Q: What does PBEsol give for the band of the C-C stretch of CH3 bonded to C (mixed with the C-C stretch of CH2 bonded to C and Si; one mode per cell) at the reacting site after the step O-H* + Si(nPr)(OMe)3 → O-Si(nPr)(OMe)2* + MeOH on α-cristobalite SiO₂(101) with a single-silanol density of 4.9 nm⁻² (1.6 nm² per periodic cell) (remark: such values missed their lab check in r2SCAN+rVV10; the product may have lower forms)?
A: The harmonic vibrational frequency is 1071 cm^-1.